tetragonal Na<sub>2</sub>AuO<sub>2</sub> [I4/mmm]
functional: r²SCAN
magnitude of the Au spin magnetic moment with spin-orbit coupling: 0.22 Bohr magnetons
magnitude of the O spin magnetic moment with spin-orbit coupling: 0.31 Bohr magnetons
net spin magnetic moment including spin–orbit interaction: 0.92 μB per formula unit

tetragonal Cr<sub>2</sub>Pd<sub>9</sub>Pt [P4/mmm]
functional: r²SCAN
magnitude of the Cr spin magnetic moment with spin-orbit coupling: 3.32 Bohr magnetons

monoclinic Rh<sub>4</sub>Pt<sub>8</sub>In [C2/m]
functional: r²SCAN
magnitude of the Pt spin magnetic moment with spin-orbit coupling: 0.26 Bohr magnetons
net spin magnetic moment including spin–orbit interaction: 5.08 μB per formula unit

Tl3RuBr6 [P21/c]
functional: r2SCAN+rVV10
magnitude of the Ru spin magnetic moment with spin-orbit coupling: 0.73 Bohr magnetons
net spin magnetic moment including spin–orbit interaction: 0.99 μB per formula unit

orthorhombic NiNpSn<sub>2</sub>O<sub>8</sub> [Cmmm]
functional: r2SCAN+U
magnitude of the Ni spin magnetic moment with spin-orbit coupling: 1.71 Bohr magnetons
magnitude of the Np spin magnetic moment with spin-orbit coupling: 0.92 Bohr magnetons

monoclinic Sr<sub>2</sub>CmNbO<sub>6</sub> [P2<sub>1</sub>/c]
functional: r²SCAN
magnitude of the Cm spin magnetic moment with spin-orbit coupling: 6.15 Bohr magnetons

Mg3MnAu4 [P4/mmm]
functional: r²SCAN
magnitude of the Mn spin magnetic moment with spin-orbit coupling: 4.22 Bohr magnetons
net spin magnetic moment including spin–orbit interaction: 4.38 μB per formula unit

monoclinic RaW(PO<sub>4</sub>)<sub>2</sub> [C2/m]
functional: r2SCAN+U
magnitude of the W spin magnetic moment with spin-orbit coupling: 0.91 Bohr magnetons

monoclinic Tl<sub>3</sub>Mn<sub>2</sub>VTe<sub>6</sub> [C2/m]
functional: r2SCAN+rVV10
magnitude of the Mn spin magnetic moment with spin-orbit coupling: 4.16 Bohr magnetons
magnitude of the V spin magnetic moment with spin-orbit coupling: 2.34 Bohr magnetons
net spin magnetic moment including spin–orbit interaction: 10.51 μB per formula unit

trigonal Li<sub>2</sub>AuVO<sub>2</sub> [P-3m1]
functional: r²SCAN
magnitude of the V spin magnetic moment with spin-orbit coupling: 1.50 Bohr magnetons

tetragonal ScHfFeCo [P4mm]
functional: r²SCAN
magnitude of the Fe spin magnetic moment with spin-orbit coupling: 0.59 Bohr magnetons
magnitude of the Co spin magnetic moment with spin-orbit coupling: 1.12 Bohr magnetons
net spin magnetic moment including spin–orbit interaction: 0.20 μB per formula unit

tetragonal HfMn<sub>2</sub>Pd<sub>9</sub> [P4/mmm]
functional: r²SCAN
magnitude of the Mn spin magnetic moment with spin-orbit coupling: 4.16 Bohr magnetons

cubic HfFe<sub>4</sub>Al [F-43m]
functional: r²SCAN
magnitude of the Hf spin magnetic moment with spin-orbit coupling: 0.52 Bohr magnetons
magnitude of the Fe spin magnetic moment with spin-orbit coupling: 2.24 Bohr magnetons
net spin magnetic moment including spin–orbit interaction: 7.46 μB per formula unit

triclinic KUH<sub>2</sub>Cl<sub>8</sub> [P-1]
functional: r2SCAN+rVV10
magnitude of the U spin magnetic moment with spin-orbit coupling: 0.99 Bohr magnetons
net spin magnetic moment including spin–orbit interaction: 0.93 μB per formula unit

rhombohedral HgMnF<sub>6</sub> [R-3]
functional: r2SCAN+U
magnitude of the Mn spin magnetic moment with spin-orbit coupling: 2.51 Bohr magnetons
net spin magnetic moment including spin–orbit interaction: 3.00 μB per formula unit

tetragonal NiPd<sub>9</sub>Pt<sub>2</sub> [P4/mmm]
functional: r²SCAN
magnitude of the Ni spin magnetic moment with spin-orbit coupling: 1.15 Bohr magnetons
magnitude of the Pt spin magnetic moment with spin-orbit coupling: 0.32 Bohr magnetons
net spin magnetic moment including spin–orbit interaction: 4.58 μB per formula unit

PbCu(SO4)(OH)2 [P21/m]
functional: r2SCAN+rVV10
magnitude of the Cu spin magnetic moment with spin-orbit coupling: 0.69 Bohr magnetons
net spin magnetic moment including spin–orbit interaction: 1.00 μB per formula unit

tetragonal MgHf<sub>2</sub>Co<sub>2</sub> [P4/mbm]
functional: r²SCAN
magnitude of the Co spin magnetic moment with spin-orbit coupling: 0.91 Bohr magnetons

HfFeCo [Imma]
functional: r²SCAN
magnitude of the Hf spin magnetic moment with spin-orbit coupling: 0.39 Bohr magnetons
magnitude of the Fe spin magnetic moment with spin-orbit coupling: 2.53 Bohr magnetons
magnitude of the Co spin magnetic moment with spin-orbit coupling: 1.37 Bohr magnetons
net spin magnetic moment including spin–orbit interaction: 3.00 μB per formula unit

monoclinic KCuPuBr<sub>5</sub> [C2/c]
functional: r2SCAN+rVV10
magnitude of the Pu spin magnetic moment with spin-orbit coupling: 4.65 Bohr magnetons
net spin magnetic moment including spin–orbit interaction: 4.85 μB per formula unit

monoclinic Nb<sub>2</sub>SbO<sub>6</sub> [C2/c]
functional: r²SCAN
magnitude of the Nb spin magnetic moment with spin-orbit coupling: 0.22 Bohr magnetons
net spin magnetic moment including spin–orbit interaction: 1.00 μB per formula unit

cubic Ni<sub>2</sub>Au [Fd-3m]
functional: r²SCAN
magnitude of the Ni spin magnetic moment with spin-orbit coupling: 0.49 Bohr magnetons
net spin magnetic moment including spin–orbit interaction: 0.90 μB per formula unit

tetragonal FeZrTaO<sub>6</sub> [P4<sub>2</sub>nm]
functional: r2SCAN+U
magnitude of the Fe spin magnetic moment with spin-orbit coupling: 4.05 Bohr magnetons

rhombohedral Ca<sub>3</sub>Ni<sub>8</sub>Au [R3m]
functional: r²SCAN
magnitude of the Ni spin magnetic moment with spin-orbit coupling: 0.41 Bohr magnetons
net spin magnetic moment including spin–orbit interaction: 2.76 μB per formula unit